With B3LYP-D4/C-PCM, we obtain for the third intermediate in the aqueous cleavage of the Ge-O bond of Ge(OH)3-OGe(OH)3 (a cluster model of GeO2) by acid hydrolysis with H3O⁺ (4 further explicit waters, etchant at 1 mol/L, associative path; at this point: adduct) a Ge-O distance (bond to the leaving group) of 2.134 Å.
Calculations on the second transition state for hydrolysis of the Ge–O bond in the GeO2 cluster model Ge(OGeH3)2(OH)-OGeH3 in water (3 further explicit waters, in pure water, associative path; at this point: Ge-O breaks) with B3LYP-D4/C-PCM yield a Ge-O distance (bond to the leaving group) of 2.440 Å and a magnitude of the imaginary frequency of 86 cm-1.
With B3LYP-D4/C-PCM, we obtain for the third transition state in the aqueous cleavage of the Ge-O bond of Ge(OH)3-OSiH3 (a cluster model of SiGe's oxide) by acid hydrolysis with H3O⁺ (4 further explicit waters, etchant at 1 mol/L, associative path; at this point: H transfer) a Ge-O distance (bond to the leaving group) of 2.053 Å and a magnitude of the imaginary frequency of 546 cm-1.